First-principles data

compound, system, theory, remark, Ga 2p core-level binding energy shift relative to the Ga average in the defect-free film [eV]
amorphous InGaZnO4 (a-InGaZnO4), "Ga atom (with a share of the trapped electrons; neighbours O at 1.84, 1.88 and 1.98 Å; nearest metal In at 2.65 Å; 2.17 Å from the defect) at an O vacancy holding one H (charge -1; as H on metal; the missing O was bonded to 3 In and 1 Ga; nearest metals Ga at 2.0 Å, Ga at 2.2 Å, In at 2.3 Å, In at 2.3 Å and In at 2.9 Å)", HSE06 ΔSCF on r²SCAN geometries, "not checked against measurements; a learned potential made the glass; metals trap two of the electrons, and in HSE06 such forms are almost never as stable as charge +1; includes a lasting rearrangement of the glass; without the cell's charged background, about 0.2 eV higher per unit of positive charge", -0.04